crystal, symmetry, case, method, volume [Å³/atom]
TiCo2NiSi5, P3m1, -0.8% axial strain in the [11-20] direction, DFT-r2SCAN, 13.1
Rb2KI3Br6, C2/m, -, DFT-r2SCAN, 37.8
Cs2PbTe2, Ibam, -, DFT-HSE06, 51.9
Y2Sc2InN5, C2/m, -, AM05, 12.8